Simulation summary

| formula | system | functional | remark | result |
|---|---|---|---|---|
| W_3 cluster on monolayer MoTe2 | lowest-energy isomer identified, without surface reaction | r2SCAN+rVV10 | this method missed its lab check; the flat form isn't level | energy per atom relative to the bulk metal 4.60 eV; energy released per atom on forming the adsorbed cluster from free gas-phase atoms (positive if exothermic) 3.75 eV |
| amorphous InGaZnO4 surface at a coverage of 6.9 OH per nm² | Cl atom (bonded to B) of intact adsorbed BCl3, θ = 0.86 nm⁻² | HSE06 ΔSCF on r2SCAN+rVV10 geometries | its lab check passed, but had no case like this; one small patch, and a learned potential made the glass; the surface is metastable, as it has a lower form; a bond of the surface opens | Cl 2p3/2 binding energy (referenced to the vacuum level of the adsorbate-free surface, calibrated to one measured line) 204.10 eV |